Simulation summary

- Bi7Sb [Pm], middle pair: PBEsol (remark: doubtful) density of states within about 0.4 eV of the Fermi level 0.217 states/eV per atom
- BaPbZrNbO6 [I4/mmm]: PBEsol density of states within about 0.4 eV of the Fermi level 0.268 states/eV per atom
- Si7C3Ge4 [R3m], P_Ge (next to 4 Si), 8.33% P: PBE+D3 density of states within about 0.4 eV of the Fermi level 0.140 states/eV per atom
- TaZnB4 [Pmmm], C substituting for B (site 2 of 2), 6.25% C: r2SCAN density of states within about 0.4 eV of the Fermi level 0.170 states/eV per atom